Simulation summary

At the r2SCAN+rVV10 level, the trigonal Nd2O2Se(0001)/InSe(0001) (P-6m2) interface shows a W_sep of 0.45 J m-2, a shortest nearest-neighbor distance across the interface of 3.34 Å and an interfacial dipole of 0.20 eV.
At the DFT (r2SCAN) level, IrSn/6H-SiC(0001) shows an interfacial energy per unit area (γ_int) of 1.25 J m-2.
According to r2SCAN with HSE06 band edges, Y5Si3/Si(001), with B segregation (remark: this method failed its lab check) has an n-SBH of 0.08 eV and a p-SBH of 1.04 eV.
At the r2SCAN with dielectric-dependent hybrid r2SCAN band edges level, the interface between amorphous Si3N4 and GaN(000-1) (remark: this method missed its lab check) shows a hole barrier height of 0.14 eV and an Ec(insulator) − Ev(semiconductor) of 4.67 eV. Measurements on the interface of GaN with Si3N4 find a valence band offset of 0.6 eV (Si3N4's edge is the higher, MBE film, in situ XPS).
According to r2SCAN+rVV10 with HSE06 band edges, tetragonal HfSiO4(101) grown on cubic GaN(110) has a valence band discontinuity ΔEv (positive if higher in the film) of -2.30 eV and a conduction band discontinuity ΔEc (positive if higher in the film) of 1.99 eV.
According to DFT (r2SCAN), NiGe/SiGe(110) has an interfacial energy per unit area (γ_int) of 1.07 J m-2.
At the r2SCAN+rVV10 with HSE06 band edges level, the NiSi2(111)–ML WSSe (S side down) interface (remark: this method failed a lab check: a barrier's change between two contacts, against spectra) shows an n-SBH of 0.482 eV and a p-SBH of 1.448 eV.
According to r2SCAN+rVV10, Fm-3m ZrC(100) on Pm-3m Sr3BiN(100) has a shortest nearest-neighbor distance across the interface of 2.05 Å and an interfacial dipole of 1.98 eV.